Simulation summary

| crystal | space group | system | method | remark | result |
|---|---|---|---|---|---|
| NbN | #187 | vacancy-mediated Os diffusion, replacing nitrogen, with a nitrogen-site vacancy as its partner | optB86b-vdW on r2SCAN geometries | not checked against measurements; may not be converged with the cell's size | impurity–vacancy binding energy (positive if attractive) 1.90 eV |
| bare θ-TaN(0001), ending in Ta | - | ordered monolayer of the carboxylic acid C19H38O2 (R-COOH → RCOO* + ½ H2, R = octadecyl), Γ = 4.48 molecules nm⁻², 1/cell | r2SCAN+rVV10 on rev-vdW-DF2 geometries | not checked against measurements | WF of the uncoated surface 5.25 eV |
| H-covered GaN(0001), with one Sc atom in the nearest like top site that isn't bonded to the site | - | reaction H* + H* → H2(g) (recombinative desorption) at two neighbouring top atoms (Ga-H and Ga-H), H-covered to 0.75 monolayer, 1.05 nm² periodic surface cell | r2SCAN+rVV10 | not checked against measurements; the initial surface has a lower form | ΔE_rxn (separated products) 1.32 eV; energy of reaction to the adsorbed products (desorption not included) 2.12 eV |
| the aqueous cleavage of the Si-O bond of Si(CH2OH)(OH)2-OSiH3 (a cluster model of a low-k film or a silane's monolayer) by OH⁻ | - | 3 further explicit waters, etchant at 1 mol/L, associative path | PBE0-D3(BJ)/SMD//B3LYP-D4 | this method missed its lab check; the change with temperature is unreliable | log10(k_Eyring/s⁻¹) per bond at 80 °C with 1 mol/L etchant 4.8 |